Simulation summary

formula, space group, case, method, remark, net moment [μB/atom]
FeNi4Al, C2/m, "(100) surface, 7.6 Å film", DFT (LDA), -, 0.69
Co2Ni, I4_1/amd, -, mBEEF, -, 1.47
Ni4Au2CuAg2, C2/m, -, DFT-HSE06, -, 0.43
Fe2Co2Ni, I4mm, "(110) surface, 6.9 Å film", DFT-PBEsol, -, 1.89
TaNbMoMn(110) slab, P4mm, 6.6 Å film, r2SCAN+rVV10, "doubtful: the cells may be in different spin or electronic states, so their differences needn't come from the stated change", 0.56
RhNi3(111) slab, Pm-3m, 6.2 Å film, HSEsol, doubtful, 1.03
NpSe, Fm-3m, "(110) surface, 10.1 Å film", DFT-PBEsol, -, 2.23
PdNiCu2, R-3m, -, DFT-r2SCAN, -, 0.11
wolframite-type FeMoO4(001) slab, -, 9.8 Å film, DFT-PBEsol, -, 0.67
Mn2Sn3Pb, Fmm2, -, DFT-PBEsol, -, 0.74
Co3Ni, R-3m, "(11-20) surface, 3.7 Å film", HSE03, -, 1.75
GdNbO4(101) slab, I4_1/a, 4.7 Å film, r2SCAN+SOC, -, 1.16
Ni3Fe(110) slab, P4/mmm, 7.0 Å film, DFT-HSE06, -, 1.41
Cs2IrCl4I2, I4/mmm, -, DFT (LDA), -, 0.07
CoSb2O6, P-31m, -, PBEsol+SOC, not the ground state, 0.33
SmCd2, -, "(10-10)-oriented film, about 9 Å thick, with Ag for the outermost Cd", DFT-PBEsol, -, 2.10
GdVO4, -, "(100)-oriented film, about 7 Å thick", DFT-r2SCAN, -, 1.17
TiGaO3, R3c, -, rMS-RPBEl, -, 0.20
elpasolite Cs2NaUCl6, -, -, PBEsol+U, -, 0.30
CaCu3Si2Ge2O12, C2/m, -, DFT-HSE06, -, 0.15
Mn3Zn2Ga2, C2/m, -, DFT-PBEsol, -, 1.15
CuMnGaSeS2, P1, -, DFT-r2SCAN, not the ground state, 0.83
Rb2RhCo2S4(110) slab, Fmmm, 7.4 Å film, DFT-HSE06, -, 0.48
IrFe4Ru4, I4/mmm, -, optPBE-vdW, -, 0.56